{"compound": "pristine (001) facet of m-HfO₂", "system": "surface Hf atom (bonded to 5 O, and to Cl of the adsorbate; 0.9 Å below the adsorbate-free surface's top heavy atom; Hf-O 1.97 to 2.45 Å, Hf-adsorbate Cl 2.76 Å; one of 2 alike) beside reacted Si2Cl6 (split into Cl4Si2 (on O) and 2 × Cl (on Hf)), areal coverage of 0.95 per square nanometer", "method": "PBEsol ΔSCF on r2SCAN+rVV10 geometries", "remark": "its lab check passed, but had no case like this; the surface is metastable, as it has a lower form; other products may be lower; less sure for a transition metal in a compound", "core-level Hf 4f7/2 binding-energy shift (relative to the substrate's own line) [eV]": -0.27}